| Formula | System | Theory | Remark | Ionisation energy of occupied level 17, counted from the highest, degenerate levels grouped [eV] | Ionisation energy of occupied level 18, counted from the highest, degenerate levels grouped [eV] | Ionisation energy of occupied level 19, counted from the highest, degenerate levels grouped [eV] | Ionisation energy of occupied level 20, counted from the highest, degenerate levels grouped [eV] | Ionisation energy of occupied level 21, counted from the highest, degenerate levels grouped [eV] | Ionisation energy of occupied level 22, counted from the highest, degenerate levels grouped [eV] |
|---|---|---|---|---|---|---|---|---|---|
| gaseous GeMe3(dmae) | name: (2-dimethylaminoethoxy)trimethylgermane | G0W0@ωB97X-D3(BJ)//ωB97X-D3(BJ) | not checked against measurements | 20.9 | 21.9 | 22.8 | 22.9 | 23.6 | 28.5 |